Calculated properties

gaseous TaEtCl3, name: trichloro(ethyl)tantalum | binary-encounter-Bethe (BEB) theory on G0W0 levels//ωB97X-D3(BJ) (remark: not checked against measurements) | total electron impact ionisation cross-section at 8 eV 0.113 Å² | total electron impact ionisation cross-section at 10 eV 0.366 Å² | total electron impact ionisation cross-section at 12 eV 0.784 Å² | total electron impact ionisation cross-section at 15 eV 3.37 Å² | total electron impact ionisation cross-section at 20 eV 8.64 Å² | total electron impact ionisation cross-section at 30 eV 15.5 Å²
IrSi [Pnma, no. 62], vacancy-mediated nickel diffusion, at a Si lattice site with a paired Si vacancy, cell axes ordered b < a < c, rich limits bounded by the pure elements or by spontaneously forming vacancies, no competing compounds included | r2SCAN (remark: this method missed its lab check; an upper bound; diffusion in real samples may be far faster) | diffusion activation energy at the equilibrium vacancy concentration under Ir-rich conditions 2.49 eV | diffusion activation energy at the equilibrium vacancy concentration under Si-rich conditions 3.95 eV
ordered In0.5Al0.5P [P-4m2, no. 115], B(i) center | HSE06 | r_min(B–P), charge state q = +3 1.95 Å | r_min(B–P), charge state q = +1 1.88 Å | r_min(B–P), charge state q = 0 1.89 Å | r_min(B–P), charge state q = -1 1.94 Å | r_min(B–P), charge state q = -2 1.84 Å
GaN, Mn(Ga)-Li(Ga) pair, charge -1, Cs symmetry, local vibrational mode: the 2nd highest of 7, in a phonon gap | HSE06 at r²SCAN's lattice (remark: its lab check passed, but had no case like this) | vibrational frequency in the harmonic approximation 510 cm-1
pristine Mo(110), band of the symmetric Mo-N stretch of NH bonded to two Mo and N (mixed with the skeletal bend at NH bonded to two Mo and N; one mode per cell) at the reacting site after the step N2H4 → NHNH2* + H* (N2H4 dissociates at a bond to H), supercell cross-section 1.1 nm² | r²SCAN+rVV10 (remark: the product may have lower forms) | mean bond length ⟨r⟩ of the stretching bonds 2.154 Å | Cartesian force constant of the bonded pair projected onto the bond axis 8.3 eV/Å² | contribution of the assigned motion to the band 54 %
Ir(111) surface carrying 7.9 adsorbed oxygen atoms per nm², with no termination before adsorption, reaction O(g) → O(surface), 0.76 nm^2 surface supercell | rev-vdW-DF2//r²SCAN+rVV10 (remark: r2SCAN+rVV10 missed its lab check) | integral reaction energy at this coverage, averaged from zero coverage -4.79 eV
bilayer of a-HfO2 on top of a-SiO2, O atom (bonded to 3 Hf at 1.99 to 2.07 Å; 3.7 Å from the defect's centre; 3.3 Å into the amorphous HfO2 from the other interface) at an O vacancy (charge 0; 5.5 Å into the amorphous HfO2 from the interface) in a stack | PBEsol ΔSCF on HSE06 geometries (remark: atoms' shifts narrowly missed their lab check; one small model of the interface) | O 1s core-electron binding energy shift (ΔCEBE), zeroed at the interior average of the amorphous HfO2 film without the defect -0.33 eV | initial-state component of the O 1s binding-energy shift, referenced to the average peak position inside the pristine a-HfO2 -0.35 eV | final-state term in ΔEB(O 1s), taking the interior mean of the defect-free amorphous HfO2 as zero 0.02 eV
amorphous indium gallium zinc oxide with an atomic ratio of In:Ga:Zn = 1:2:1, O atom (bonded to 2 Ga and 1 Zn at 1.84 to 1.88 Å), pristine, quenched model 8 | LAK on r²SCAN geometries (remark: such values missed their lab check; a learned potential made the glass) | ¹⁷O quadrupolar coupling constant C_Q 5.66 MHz
clean (10-10) surface of wurtzite ZnO, surface Zn atom (bonded to 3 O, and to N of the adsorbate; 0.1 Å below the adsorbate-free surface's top heavy atom) beside the adsorbed product of the step SiH(NMe2)3 → SiH(NMe2)2* + NMe2*, θ = 0.75 nm⁻² | r²SCAN on r²SCAN+rVV10 geometries (remark: the product may have lower forms) | ground-state q_Bader(Zn) 1.24 e | Bader charge of Zn with the core hole (hole charge included) 1.80 e
AlN, S(N)-Mg(Al) pair, charge +1, spin 1/2, about Cs symmetry, nucleus: Mg with 4 N at 1.97 to 2.41 Å and 1 S at 2.35 Å, part of the defect, 2.12 Å from the atom with the most spin | PBEsol on HSE06 geometries | ²⁵Mg quadrupolar coupling constant CQ -16.2 MHz | integrated spin magnetization in the atom's Voronoi volume 0.021 electrons
amorphous InGaO_x (In/Ga = 2/1), O atom (of a hydroxyl; neighbours In at 2.09 Å (which has 5 O), In at 2.14 Å (6 O), In at 2.55 Å (6 O); H at 0.992 Å; 0.99 Å from the defect) at interstitial H (charge +1; as a hydroxyl; nearest metals In at 2.5 Å, In at 2.5 Å, In at 2.8 Å, In at 3.0 Å and In at 3.1 Å) | HSE06 on r²SCAN geometries (remark: such values missed their lab check; a learned potential made the glass; the sign means little, as η is near 1) | ¹⁷O quadrupolar coupling constant C_Q 4.81 MHz | asymmetry parameter of the nuclear quadrupole interaction 0.92
IrAl [Pm-3m], Pt migration by the vacancy mechanism, on Ir's site, paired with a vacancy of Ir | RPBE on r²SCAN geometries (remark: not checked against measurements; an upper bound; activation energies built on it missed their lab check) | activation energy for migration in three dimensions 4.31 eV | highest transition-state energy among the impurity hops, referenced to the ground-state impurity–vacancy complex 3.26 eV
dicobalt hexacarbonyl tert-butylacetylene adsorbed on Ge(100)-(2×1), with one OH and one H on each dimer, and every OH on the same side of the row, 0.78 intact molecules per nm² | rev-vdW-DF2//r²SCAN+rVV10 (remark: not checked against measurements) | ΔE_ads (negative means binding) -0.72 eV
a free-standing (-111) film of 6 cation layers cut from monoclinic (P21/c) Hf0.5Zr0.5O2, Hf and Zr in alternate planes, with 2 H2O taken up on each face per 44 Å² cell | r²SCAN+rVV10 (remark: not checked against measurements) | surface stress along the 6.73 Å cell edge (tensile positive) 1.82 N/m | surface stress ⊥ 6.73 Å cell edge (+ tensile, − compressive) 2.14 N/m | magnitude of the surface shear stress along the 6.73 Å cell edge 0.64 N/m
gas-phase oxidative addition Ir(hfac)(CO) + H2O → IrH(hfac)(OH)(CO), hfac: hexafluoroacetylacetonate | transition-state theory with Eckart tunneling on PW6B95-D3(BJ)//ωB97X-D3(BJ) (remark: the same calculation in ωB97M-V missed its lab check on rates; overstated, as the saddle lies below the reactants; may be far slower at low pressure) | log₁₀[k∞(100 °C)/(cm³ molec⁻¹ s⁻¹)] -9.3 | log₁₀[k∞(200 °C)/(cm³ molec⁻¹ s⁻¹)] -9.5 | log₁₀[k∞(300 °C)/(cm³ molec⁻¹ s⁻¹)] -10.0 | log₁₀[k∞(400 °C)/(cm³ molec⁻¹ s⁻¹)] -10.4
bare Ag(111), ordered monolayer of the alkyne C20H38 (R-C≡CH → RCC* + ½ H2, R = octadecyl), 3.97 molecules per nm², 2 per cell | rev-vdW-DF2 (remark: this kind of calculation missed its lab check; such changes were mostly too negative) | work function change upon coating -1.36 eV